First-principles data

| formula | symmetry | case | method | remark | result | lab value |
|---|---|---|---|---|---|---|
| Nb11Cr | Cmmm, No. 65 | - | r2SCAN | - | ρ 8.511 g/cm^3; mean NN distance 2.778 Å; unit cell dimension a 4.635 Å; unit-cell parameter b 13.82 Å; unit-cell parameter c 6.540 Å; mean Cr-site bond distance (CN = 8) 2.775 Å | - |
| PbLa2ZrO6 | R32 | - | r2SCAN | - | harmonic mean of the directional hole effective masses 2.230 m0 | - |
| Fe7Ni2 | P-3m1 | - | r2SCAN | - | cell volume per atom 11.6 Å3/atom | - |
| La2Pd2Ag | Cmmm, No. 65 | biaxially strained by -1% in the (001) plane | PBEsol | - | DOS near E_F (about ±0.2 eV) 0.690 states/eV per atom; total energy per atom referenced to zero strain 1.859 meV per atom; average in-plane stress (tensile positive) -1.217 GPa | - |
| TiSiGe | Amm2, No. 38 | - | MGGAC | - | DOS near E_F (about ±0.2 eV) 0.238 states/eV per atom | - |
| MgHg2ZnTe4 | Pmm2 | - | HSE06 | - | maximum first-shell Te–neighbour separation r_max 2.840 Å | - |
| LiNbO3-type MgTiO3 | - | biaxially strained by -2% in the (0001) plane | HSE06+BSE | - | electron–hole binding energy of the lowest direct excitonic state 0.871 eV; E_opt (first bright exciton) 4.646 eV; index of refraction n at a wavelength of 589 nm accounting for electron-hole attraction 2.268 | unstrained MgTiO3 (geikielite (hexagonal), R-3): refractive index = 2.19 (mean index) |
| Ti12CO3N2 | Cmm2 | at 7.5 GPa | r2SCAN | - | maximum first-shell Ti–neighbour separation r_max 2.085 Å; volumetric change -3.394 % | - |
| Zr4Mo3 | I4/mmm, No. 139 | - | PET-OMat-S (machine-learned potential) | - | elastic stiffness coefficient c11 197.6 GPa; elastic stiffness coefficient c12 79.73 GPa; elastic stiffness coefficient c13 81.85 GPa; elastic stiffness coefficient c33 147.5 GPa; elastic stiffness coefficient c44 -201.2 GPa | - |
| Mg2Au3Ag4 | C2/m, No. 12 | - | HSE06 | - | DOS near E_F (about ±0.2 eV) 0.223 states/eV per atom | - |
| LuPO4 | I41/amd, No. 141 | same cell size and shape as LuSbO4 | N12 | - | calculated smallest valence-to-conduction band gap at the same k-point 4.510 eV | - |
| KRuBi2O6 | R3, No. 146 | -3.6% equibiaxial strain in (0001), other strain components zero | LDA | - | magnetization M 0.00 μ_B/atom | - |
| NiGeO2 | P1, No. 1 | at a pressure of 4 GPa | PBEsol | - | maximum first-shell O–neighbour separation r_max 2.120 Å; volumetric change -9.601 % | - |
| C5H4N2O3Se2 | P-1, No. 2 | - | DD-r2SCANH | - | calculated E_gap 4.34 eV | - |
| HfZrAg | I4mm, No. 107 | - | LDA | doubtful: it includes the strain energy of another functional's geometry | E_f -0.12 eV per atom | - |
| Fe2O3 | Ia-3, No. 206 | - | OFR2 | - | magnetization M 1.59 μ_B/atom | Fe2O3 (γ): saturation moment per atom = 0.48 μB (0 K) |
| Fe4Co2PdNi | P4mm, No. 99 | at a pressure of 6 GPa | MACE-MPA-0 (machine-learned potential) | doubtful: it relaxed to a cell whose proportions differ from the given one's by over 8% | cell volume per atom 11.9 Å3/atom | - |
| Au2Sn3Pb | Pn-3m | - | PET-OMat-S (machine-learned potential) | - | longitudinal sound velocity v_l (polycrystalline) 2.425 km/s; transverse elastic wave velocity in the polycrystal 0.463 km/s; Debye temperature from elastic constants 52.51 K | - |
| Mn6ZnGeN2 | P4/mmm, No. 123 | - | MACE-MPA-0 (machine-learned potential) | - | lowest optical phonon frequency at Γ (imaginary shown as negative) 99.30 cm-1 | - |
| YAgTe2 | P-3m1, No. 164 | - | PET-OMat-S+D3(BJ) (machine-learned potential) | - | elastic stiffness coefficient c44 20.88 GPa; polycrystalline Poisson's ratio ν (Hill average) 0.334; longitudinal sound velocity v_l (polycrystalline) 3.494 km/s; transverse elastic wave velocity in the polycrystal 1.746 km/s; Debye temperature from elastic constants 193.2 K | - |
| NpP | Fm-3m, No. 225 | - | PBEsol+SOC | - | DOS near E_F (about ±0.2 eV) 2.661 states/eV per atom; largest local spin magnetic moment μ_spin 2.854 μ_B; magnitude of the largest atomic orbital magnetic moment 3.375 μ_B | ordered moment = 1.8 μB (NaCl type, for Np, smaller of two moments in 3+3- structure) |
| Co3Ni | P4/mmm, No. 123 | - | EAM (force field) | - | cell volume per atom 11.1 Å3/atom | - |
| Ta8NiC4S8 | R-3m, No. 166 | biaxially strained by +1% in the (0001) plane | PBEsol | - | cell volume per atom 14.9 Å3/atom | - |
| V2CuGa | Ama2, No. 40 | - | r2SCAN-L | - | calculated E_gap 0.00 eV | - |
| CrPd | P4/mmm, No. 123 | - | WC | - | magnetization M 0.00 μ_B/atom | - |
| BaB2PbO6 | R-3, No. 148 | - | B1WC | - | calculated E_gap 3.67 eV | - |
| VBiO3 | Pm-3m, No. 221 | same cell size and shape as AlBiO3 | PBEsol | - | magnetization M 0.02 μ_B/atom | - |
| UReB3 | P63/mmc, No. 194 | - | LDA+SOC | without LO-TO splitting | highest Γ-point phonon frequency 978 cm-1 | - |
| MnSi | P213, No. 198 | same cell size and shape as WSi | vdW-DF-C09 | - | magnetization M 1.01 μ_B/atom | unstrained MnSi (phase not stated): saturation moment per atom = 0.2 μB (spontaneous moment) |
| Pb2CdS2Se | Imm2, No. 44 | [001]–[100] shear strain: +2.25% | HSE06 | - | mean NN distance 2.765 Å; shortest S–X distance (X in the first shell) 2.644 Å; maximum first-shell S–neighbour separation r_max 3.099 Å | - |
| ordered Zn2SnTe1.5Se1.5 | C2/m, No. 12 | - | HSE06 | - | calculated E_gap 0.34 eV | - |
| ordered AlAs0.8Sb0.2 | I-4, No. 82 | - | PBEsol | - | harmonic mean of the directional hole effective masses 0.222 m0; G_VRH 36.79 GPa; Young's modulus E in the Hill approximation 93.49 GPa; elastic stiffness coefficient c11 109.3 GPa; elastic stiffness coefficient c12 42.98 GPa | - |